Simulation summary

r2SCAN meta-GGA predicts that ordered Rb0.5K0.5Ba1.5Sr1.5 (Pm) has a formation energy of 0.1 eV per atom.
r2SCAN meta-GGA predicts that ordered NiSi0.75Ge0.25 (Pm) (remark: doubtful: it includes the strain energy of another functional's geometry) has a formation energy of -0.4 eV per atom.
MACE-MPA-0 (machine-learned potential) predicts that Co3Pd (Imm2) has a formation energy of 0.1 eV per atom.
SCAN predicts that a 2D sheet of ordered Sn0.5Ge1.5NBr (remark: doubtful: it includes the strain energy of another functional's geometry) has a formation energy of -0.1 eV per atom.
SevenNet-0 (machine-learned potential) predicts that La3Y3Ta2O14 (Pm) has a formation energy of -3.4 eV per atom.
WC predicts that ScTl9Y2 (P-3m1) (remark: doubtful: it includes the strain energy of another functional's geometry) has a formation energy of -0.3 eV per atom.
revPBE predicts that TiO2 (P3221) (remark: doubtful: it includes the strain energy of another functional's geometry) has a formation energy of -3.0 eV per atom. As measured, TiO2 (phase not stated) has a formation enthalpy of -944.7 kJ/mol (298 K).
PET-OMat-S (machine-learned potential) gives ordered W1.5Mo0.5CrN3 (R3) a formation energy of -0.4 eV per atom.